Computed values

trigonal InB3N4 in P3m1, No. 156, (11-20) surface plane, 4.1 Å thin film
functional: HSE
mean NN distance: 1.562 Å
z_max − z_min of the slab's atomic positions: 3.546 Å
shortest interatomic contact: 1.419 Å

monoclinic ScCuSe2 in C2/m, No. 12, (110) surface plane, 11.1 Å thin film
functional: HSE
mean NN distance: 2.442 Å
z_max − z_min of the slab's atomic positions: 10.54 Å
shortest interatomic contact: 2.359 Å

CoPt2 in I41/amd, (001) surface, 5.7 Å film
functional: r²SCAN
mean NN distance: 2.703 Å
z_max − z_min of the slab's atomic positions: 3.879 Å
shortest interatomic contact: 2.700 Å

rhombohedral Hf2ZrN2 in R3m, No. 160, (11-20) surface plane, 9.6 Å thin film
functional: r²SCAN
mean NN distance: 2.139 Å
z_max − z_min of the slab's atomic positions: 8.041 Å
shortest interatomic contact: 2.010 Å